Calculated properties

Q: What does r2SCANh give for Cs2RbHf3Ge3SbO16 [Cm]?
A: The calculated band gap is 5.21 eV.